Simulation summary

[PBEsol on HSE06 geometries] low quartz (silica), substitutional C on the Si site adjacent to substitutional P on the Si site, charge 0, spin 1/2, about C1 symmetry, nucleus: O with 1 C at 1.37 Å and 1 Si at 1.63 Å, 1.37 Å from the atom with the most spin (remark: this charge is never the stable one): isotropic part of the ¹⁷O hyperfine tensor = -13.9 MHz, electron–nuclear dipolar coupling constant T for ¹⁷O (A∥ = A_iso + 2T) = -17.7 MHz, CQ(¹⁷O) = -8.80 MHz, integrated spin magnetization in the atom's Voronoi volume = 0.101 electrons
[HSE06] monoclinic hafnium oxide (P2₁/c, monoclinic), C interstitial, charge +3, spin 1/2, about C1 symmetry, nucleus: O with 1 C at 1.36 Å and 3 Hf at 2.19 to 2.33 Å, 1.36 Å from the atom with the most spin (remark: this charge is never the stable one): isotropic part of the ¹⁷O hyperfine tensor = -35.5 MHz, electron–nuclear dipolar coupling constant T for ¹⁷O (A∥ = A_iso + 2T) = -18.4 MHz, CQ(¹⁷O) = -7.59 MHz, quadrupolar asymmetry parameter ηQ = 0.29, integrated spin magnetization in the atom's Voronoi volume = 0.099 electrons, s-orbital spin population in the atom's PAW sphere = 0.004 electrons
[HSE06] α-alumina (R3̄c, rhombohedral), substitutional Sb on the Al site, charge -1, spin 1/2, about C3 symmetry, nucleus: O with 3 Al at 1.80 to 1.90 Å, 2.61 Å from the atom with the most spin, mean of 3 alike: isotropic part of the ¹⁷O hyperfine tensor = -48.1 MHz, electron–nuclear dipolar coupling constant T for ¹⁷O (A∥ = A_iso + 2T) = -7.24 MHz, CQ(¹⁷O) = 2.96 MHz, quadrupolar asymmetry parameter ηQ = 0.76, integrated spin magnetization in the atom's Voronoi volume = 0.058 electrons, s-orbital spin population in the atom's PAW sphere = 0.005 electrons